Calculated properties

crystal & symmetry & system & theory & remark & result \\
\hline
the reaction SiFCH3* → CH3* + SiF* on Ni/Si-terminated NiSi(010) (axes b < a < c) & - & - & optB88-vdW//rev-vdW-DF2 & the same calculation in rev-vdW-DF2 missed its lab check & activation energy from the adsorbed reactant 0.67 eV \\
amorphous In-Zn-O with In:Zn = 2:1 & - & O atom (bonded to 2 In and 2 Zn at 1.95 to 2.22 Å), defect-free, quenched sample 8 & r2SCAN with semicore states & such values missed their lab check; a learned potential made the glass & ¹⁷O quadrupolar coupling constant C_Q 2.39 MHz \\
Ru(EtCp)2 adsorbed on hydroxylated monoclinic HfO2(-111), with 2.3 terminal OH, 2.3 bridging OH and 2.3 H2O per nm² & - & coverage 0.76 per nm², intact & r2SCAN+rVV10 & - & adsorbate net charge from Bader analysis 0.02 e; ΔE$_{vac}$ on adsorption -0.26 eV \\
interstitial fluorine in amorphous gallium zinc oxide (Ga:Zn = 1:5) & - & at a site where it rests at charge -1 as a fluoride ion, with F bonded to Ga at 2.00 Å, Zn at 2.04 Å, Zn at 2.30 Å, Fermi level at the conduction band minimum, against ½F2 & HISS & a learned potential made the glass; not checked against measurements; one site in one model & formation energy in charge state -1 -4.30 eV \\
V_O–N pair near the monoclinic HfO$_{2}$(001)/amorphous SiO$_{2}$ heterointerface & - & 1.5 Å into the monoclinic HfO2 from interface 1 & hybrid DFT (HSE06) & one site in one model; the defect moves or rebonds away from this site; includes a wider rearrangement of the stack; this method missed its lab check & thermodynamic transition level ε(+5/+3) referenced to the valence band maximum of monoclinic HfO$_{2}$ 0.62 eV; thermodynamic transition level ε(+3/+2) referenced to the valence band maximum of monoclinic HfO$_{2}$ 1.16 eV \\
Al(CH3)3 adsorbed on Al/Sc-terminated Al3Sc(111) precovered with 2.5 (MeCp) per nm² & - & 2.03 nm² cell & optB88-vdW//rev-vdW-DF2 & the same calculation in rev-vdW-DF2 missed its lab check on clean surfaces; the surface itself rearranges; may include a further rebuilding of the surface; the clean surface's cell may differ in width; it binds differently on the clean surface & shift in adsorption energy vs. the clean surface (positive if weaker) 0.31 eV \\
4H-SiC & - & O substituting for C paired with Al substituting for Si, 4H polytype, charge -1, on the Si site with 4 C at 1.88 to 1.89 Å and the C site with 4 Si at 1.88 to 1.90 Å & DFT (r2SCAN) & such values missed their lab check; the frozen core may make Si's shifts 10 to 20% too large & Si 2p binding energy shift from the defect-free crystal in the initial-state approximation, for one atom 2.3 Å from the defect centre (lower value of 2 site types at this distance) 0.28 eV; initial-state ΔE$_{B}$(Si 2p) w.r.t. perfect crystal (one atom at r = 2.3 Å from defect center, higher-valued of 2 site types at this r) 0.44 eV; initial-state Si 2p core-level binding energy shift relative to the pristine crystal for an atom 2.7 Å from the defect center -1.45 eV; initial-state Si 2p core-level binding energy shift relative to the pristine crystal for an atom 2.9 Å from the defect center -0.44 eV; initial-state Si 2p core-level binding energy shift relative to the pristine crystal for an atom 3.2 Å from the defect center -0.43 eV; initial-state Si 2p core-level binding energy shift relative to the pristine crystal for an atom 3.5 Å from the defect center -0.57 eV \\
alpha-Al2O3 & R-3c & C on Al's site, charge -1 & PBEsol (partly with r2SCAN force constants) + T-matrix & not checked against measurements; the defect's scattering is probably a little low; a charged defect's resonance can depend on the cell's size & lowest resonance frequency of phonon scattering from scattering phase shifts, sharp and broad resonances alike 6.2 THz \\
AlN & - & Hg substituting for Al, charge 0, spin 1/2, about C3v symmetry, nucleus: N with 4 Al at 1.89 Å, 2.86 Å from the atom with the most spin, mean of 3 alike & DD-PBE0 on HSE06 geometries & - & isotropic hyperfine parameter A$_{iso}$ of ¹⁴N 2.89 MHz; axial part b of the ¹⁴N hyperfine interaction (A∥ = a$_{iso}$ + 2b) 2.11 MHz; ¹⁴N nuclear quadrupole coupling constant -0.08 MHz; Voronoi spin population of the atom 0.037 electrons \\
an extra Mo atom in hydrogenated amorphous silicon nitride (SiN:H) with 20% H & - & mean over cells' lowest sites & PBEsol on r2SCAN geometries & not checked against measurements; the glass is a bond-switching model; this method may prefer other sites; the guest binds to a flaw of the glass in some cells & (+3/+2) charge transition level above the VBM 0.07 eV \\
clean (110) surface of Ta & - & reaction CoCp(CO)2 → Co(C5H5)(CO)* + CO* (dissociative adsorption), 1.23 nm² cell & RPBE//r2SCAN+rVV10 & not checked against measurements & adsorption energy before reaction (negative if bound) -3.75 eV; reaction energy ΔE, separated reactants → product -3.45 eV; energy of reaction from isolated reactants to product, at the best site identified -3.94 eV \\
cubic Y$_{2}$O$_{3}$ & - & H at an interstitial site paired with Zr substituting for Y, charge 0, C1 symmetry & HSE06 at r2SCAN's lattice & - & interatomic distance d_H–Y from the defect H, averaged over 4 adjacent Y atoms 2.316 Å \\
reaction SiH3CH3* → CH3* + SiH3* on Si-terminated MnP-type RhSi(011) (axes b < a < c) precovered with 4.4 CH2CHCH2 per nm² & - & 1.58 nm² cell & RPBE//rev-vdW-DF2 & the layer rearranges into a higher form than its reference, and a lower one may exist; the barrier may be too high, as the path starts above the reactants' lowest state & reverse barrier referenced to the products adsorbed separately 5.23 eV \\
abstraction SnCl$_{4}$(g) + SiCl$_{3}$(g) → SnCl$_{3}$(g) + SiCl$_{4}$(g) & - & - & ωB97X-D3(BJ) & - & molar activation entropy from infinitely separated reactants along the doublet reaction path at 1 bar and 298 K -136.5 J/(mol K); vibrational zero-point component of Δ‡H on the doublet PES referenced to the separated reactants -0.8 kJ/mol \\
1.56 at.% O-substituted Si (Fd-3m, impurity density 7.7×10²⁰ cm⁻³) & - & periodic array of neutral dopants, at the undoped r2SCAN lattice, site symmetry mm2, no spin-orbit coupling & HSE06 on r2SCAN geometries & not checked against measurements & calculated center of gravity of the in-gap impurity band relative to the valence-band maximum 0.98 eV; calculated lower edge of the in-gap impurity band relative to the VBM 0.79 eV; calculated top of the impurity band in the band gap, measured from the valence band maximum 1.18 eV; occupancy of the in-gap impurity band 0.0 %; proportion of the impurity-induced gap states residing on oxygen 2 %; contribution from the neighbours of O to the impurity band in the band gap 48 % \\
Si3N4 on the polar faces of Al0.25Ga0.75N & - & interstitial H (charge +1; 1.8 Å into the amorphous Si3N4 from the interface at the metal face (0001) of Al0.25Ga0.75N; nearest its centre are H at 0.0 Å, N at 1.0 Å and H at 1.6 Å) in a stack & PBEsol on HSE06 geometries & atoms' shifts narrowly missed their lab check; one small model of the interface; includes a wider rearrangement of the stack; a bond of the stack has broken & initial-state N 1s BE with the defect minus that without it, for one atom 3.4 Å from the defect center 0.77 eV \\
gaseous CoCl2(OH) & - & name: dichloro(hydroxo)cobalt & binary-encounter-Bethe (BEB) theory on G0W0 levels//ωB97X-D3(BJ) & not checked against measurements & total ionization cross section at an incident electron energy of 100 eV 11.4 Å²; total ionization cross section at an incident electron energy of 200 eV 9.61 Å²; total ionization cross section at an incident electron energy of 500 eV 6.01 Å²; total ionization cross section at an incident electron energy of 1000 eV 3.75 Å² \\
β-Ga$_{2}$O$_{3}$ & - & S substituting for O paired with Be substituting for Ga, charge 0, spin 1/2, on the Ga site with 4 O at a mean 1.84 Å and the O site with 3 Ga at a mean 1.91 Å, about Cs symmetry, nucleus: Be with 3 O at 1.61 to 1.62 Å and 1 S at 2.17 Å, part of the defect, 2.17 Å from the atom with the most spin & hybrid DFT (HSE06) & this charge is never the stable one & principal hyperfine value of Be-9, smallest in magnitude 0.44 MHz; principal ⁹Be hyperfine coupling of middle magnitude 2.31 MHz; ⁹Be hyperfine tensor principal value of greatest absolute size 2.38 MHz \\
association complex formed by ZrH$_{2}$F$_{2}$ and AlH$_{3}$ in the gas phase before they exchange ligands to yield ZrH$_{3}$F and AlH$_{2}$F & - & singlet & ωB97X-D3(BJ) & - & H-Al MBO (additional reactant–reactant bond) 0.68; sum of Hirshfeld charges on the atoms of the first reactant -0.10 e \\
ZnInGaO4 & R3m & Pb on In's site, ordered model, charge +1, no free-carrier scattering, 1e20 defects/cm³, averaged over directions & PBEsol (partly with r2SCAN force constants) + T-matrix and Boltzmann transport & the same calculation in r2SCAN missed its lab check on dopants that give free carriers; the real, disordered material conducts heat much less well & lattice thermal conductivity κ$_{L}$ at 300 K in the mass-only approximation for defect scattering 20.1 W/mK \\
cristobalite-like GeSe$_{2}$ & I$\bar{4}$2d & Rh substituting for Ge & r2SCAN+rVV10 & this charge state isn't settled & Q$_{Bader}$(Rh), q = -1 0.26 e \\
Co & P6$_{3}$/mmc & unsupported (0001) film with a thickness of 1.19 nm, made, 6 atomic layers, with 9.6 Cl atoms/nm² adsorbed in an ordered layer on the top face & DFT-PBEsol & - & adsorption height of Cl relative to the highest film atom 1.85 Å; minimum distance between adsorbed Cl and its nearest Co neighbor 2.28 Å \\
oxygen vacancy in amorphous Ga–Zn–O (Ga:Zn = 5:1) & - & 174-atom sample no. 4 & HISS & a learned potential made the glass; not checked against measurements; corrected for the glass's own relaxation & migration energy for long-range transport measured from the global-minimum site, charge state +2 2.02 eV \\
Si & - & substitutional B atom paired with a substitutional Au atom, in its lowest form at each charge & DFT (r2SCAN) & the spin is unsure; the pair may not be bound & lowest principal value of the defect elastic dipole, q = -1, Fermi energy at the valence-band maximum (expansion positive) -9.1 eV; middle of the three eigenvalues of the elastic dipole P, charge state q = -1, Fermi level pinned at the VBM, P > 0 for expansion -9.1 eV; elastic dipole tensor, max. principal value (q = -1, E$_{F}$ at VBM, > 0 for expansion) -6.7 eV \\
substitutional W at the Ru site of the Σ5 (210)[001] symmetric tilt grain boundary in CsCl-type RuAl & - & substituting for Ru 2.8 Å from the boundary plane, one solute atom per 1.19 nm² & DFT (r2SCAN) & not checked against measurements & energy of the segregated solute minus that of the solute on a substitutional site in bulk RuAl -0.79 eV \\
H$_{2}$ adsorbed on the (111) face of iridium with an existing adlayer of 3.1 acac/nm² & - & 1.61 nm² cell, acac: acetylacetonate & RPBE//rev-vdW-DF2 & the layer has a lower arrangement that the search missed; the search may have missed a lower arrangement of the layer; a rough estimate, and no saddle & ΔE$_{pen}$ of the molecule through the layer, relative to the free gas-phase molecule 0.43 eV \\
MoO2Cl2 adsorbed on TiN(111), with a full layer of F in the places of the next N & - & coverage 1.08 per nm², reacted: split into MoOFCl2 (with F from the surface, unbound) and O (on Ti), 1 Mo-O bond opened & vdW-DF2 & not checked against measurements; an idealized termination; other products may be lower & reactive adsorption energy relative to the gas-phase molecule (negative = exothermic) -0.95 eV \\
uncovered InAs(110) & - & band of the As-Si stretch of Si bonded to As and three C (one mode per cell) at the reacting site after the step SiMe3(NMe2) → SiMe3* + NMe2*, 1.6 nm² cell & DFT-PBEsol & not checked against measurements; the product may have lower forms & per-cell infrared absorption intensity for light polarized normal to the surface 5.4 km/mol \\
the aqueous cleavage of the Ge-Si bond of GeH(OH)2-SiH3 (a cluster model of SiGe) by HF with H3O⁺ & - & 3 further explicit waters, etchant at 1 mol/L, its parts already together, associative path & LC-ωPBE-D3(BJ)/SMD//B3LYP-D4 & this method missed its lab check; the change with temperature is unreliable; ωB97M-V's barriers for Ge and SiGe are far above those from measured etch rates & common logarithm of the transition-state theory (TST) rate per bond per second with 1 molar pre-associated etchant at 80 °C -16.1 \\
bare rhodium (111) substrate & - & band of the symmetric Rh-F stretch of F bonded to three Rh (one mode per cell) at the reacting site before the step F* + H* → HF (earlier: HF dissociates at a bond to H), 1.0 nm² cell & rev-vdW-DF2 & not checked against measurements & per-cell infrared absorption intensity for light polarized normal to the surface 7.4 km/mol \\
interstitially incorporated Rh in amorphous GeSe$_{2}$ & - & charge 0, mean over cells' lowest sites & r2SCAN+rVV10 on r2SCAN geometries & not checked against measurements; a learned potential made the glass; the guest binds to a flaw of the glass in some cells; an electronic state is unsure & incorporation energy with respect to bulk Rh -0.73 eV; E$_{sol}$ vs. isolated Rh atom -6.52 eV \\
Mo & Im-3m & cleavage through a sheet of Mg on Mo sites in the (100) plane, 2.52 Mg per nm² or 1 per 4 primitive cells of the plane, neutral cell, cut between atomic planes 1.58 Å apart & RPBE on rescaled r2SCAN geometries & the same calculation in r2SCAN missed its lab check; may be of another magnetic state & change in relaxed cleavage energy per magnesium atom (energy of segregation from the crystal to the cleaved surface, negative means embrittlement) -2.18 eV; relaxed (W$_{sep}$ − W$_{sep}$,pure)/W$_{sep}$,pure -14.5 % \\